{"formula": "Sn₃Ge₂C₇", "sg": "P3m1", "xc": "r2SCAN", "calculated density [g cm⁻³]": 6.089, "mean distance to the closest neighbouring atom [Å]": 1.865, "a-axis lattice constant [Å]": 3.343, "unit-cell parameter c [Å]": 16.50, "mean C-site bond distance (CN = 4) [Å]": 1.990}
{"formula": "gadolinium rhodium phosphide GdRhP", "sg": "I4₁md", "xc": "PBEsol", "calculated density [g cm⁻³]": 8.786, "mean distance to the closest neighbouring atom [Å]": 2.541, "a-axis lattice constant [Å]": 3.943, "unit-cell parameter c [Å]": 14.15, "mean Gd-site bond distance (CN = 12) [Å]": 3.044}
{"formula": "rock-salt ScP", "xc": "r2SCAN", "calculated density [g cm⁻³]": 3.342, "mean distance to the closest neighbouring atom [Å]": 2.662, "a-axis lattice constant [Å]": 5.324, "mean Sc-site bond distance (CN = 6) [Å]": 2.662, "experiment": "density = 3.28 g/cm³ (X-ray), a = 5.313 Å (NaCl type, powder)"}
{"formula": "PbP", "sg": "R-3m", "xc": "r2SCAN+D3(BJ)", "calculated density [g cm⁻³]": 6.922, "mean distance to the closest neighbouring atom [Å]": 2.644, "a-axis lattice constant [Å]": 4.069, "unit-cell parameter c [Å]": 23.91, "mean Pb-site bond distance (CN = 4) [Å]": 2.758}